Calculated properties

When the NiAs-type nickel polonide (10-10) surface (14.4 Å thick) is calculated with v2-sregTM, the near-Fermi-level density of states (DOS, window half-width ≈ 0.2 eV) is 0.671 states/eV per atom.